Simulation summary

Formula	Space group	Case	Functional	Remark	Surface energy [J/m2]
(10-10) NiRh$_2$ surface	P-3m1	4.6 Å film	HSE	doubtful: it includes the strain energy of another functional's geometry	2.1
(11-20) VLiSe$_2$ surface	R3m	13.4 Å film	DFT-LDA	doubtful: it includes the strain energy of another functional's geometry	1.1
(100) Zn$_2$IrMg surface	I-4m2	7.5 Å film	TM	doubtful: it includes the strain energy of another functional's geometry	1.8
CaHSBr	P63mc	(11-20) surface, 6.5 Å film	r²SCAN+SOC	doubtful: it includes the strain energy of another functional's geometry	0.4